At the HSE06 on r2SCAN+rVV10 geometries level, a free-standing (001) film of 6 cation layers cut from polar orthorhombic (Pca21) Hf0.5Zr0.5O2 (polar axis c, Hf and Zr in alternate planes, with 3 H2O taken up on each face per 26 Å² cell, faces named by its polarization as cut) (remark: not checked against measurements; the film left that phase as it relaxed, and what it became depends on the search) shows a surface excess energy per unit area relative to the parent crystal and gaseous H₂O at 0 K, averaged over both sides of -0.430 J/m^2 and a ΔE vs. bulk m-phase (P21/c) and free H₂O at 0 K of -51.3 meV per cation.
At the one-shot HSE06 on r2SCAN+rVV10 orbitals and geometries level, a free-standing (100) film of 6 cation layers cut from cubic (Fm-3m) HfO2 (with 2 H2O taken up on each face per 25 Å² cell) (remark: not checked against measurements; the film left that phase as it relaxed, and what it became depends on the search) shows a surface excess energy per unit area relative to the parent crystal and gaseous H₂O at 0 K, averaged over both sides of -0.503 J/m^2 and a ΔE vs. bulk m-phase (P21/c) and free H₂O at 0 K of 105.2 meV per cation.